When the reaction O-H* + HfCpCl3 → O-HfCl3* + CpH (HfCpCl3 = trichloro(cyclopentadienyl)hafnium) at a full inhibitor layer of acetylacetone (enol) (bound by Hacac + OH* → C5H7O2* + H2O; 3.3 per nm²) on amorphous HfO2 surface with an OH density of 6.7 nm⁻² (supercell area 1.19 nm², p_gas = 10 Pa) is calculated with transition-state theory on r2SCAN+rVV10 (remark: not checked against measurements; a surface atom is drawn up, over an unknown barrier; an unconfirmed saddle; one patch of a glass that a learned potential made; with estimated vibrations), the log₁₀ of the net reaction rate per surface site (s⁻¹) at 150 °C, side reactions ignored is -21.4, the log₁₀ of the net reaction rate per surface site (s⁻¹) at 250 °C, side reactions ignored is -17.7 and the log₁₀ of the net reaction rate per surface site (s⁻¹) at 350 °C, side reactions ignored is -15.1.